DFT results

crystal	space group	case	functional	density of states within about 0.2 eV of the Fermi level [states/eV per atom]
(11-20) Cr3N surface	P6322, no. 182	film thickness 9.2 Å	hybrid DFT (HSE06)	0.493